Calculated properties

r2SCAN+rVV10 predicts that the reaction Y-O + NH3 → Y-NH2 + H-O of one molecule with one Y-O bond in amorphous Y2O3 (at one 2.12 Å bond picked for a low transition state, with the attacked Y bonded to 5 O, and the leaving O to 4 Y at angles of 96°, 98° and 160° to the bond, in the product) (remark: a learned potential made the glass; other bonds change too; the attacked bond doesn't fully break) has a distance from the attacked Y to the leaving O of 2.40 Å, a distance from the attacked Y to the molecule's N of 2.69 Å, a distance from the molecule's N to the transferred H of 1.87 Å and a distance from the leaving O to the transferred H of 0.99 Å.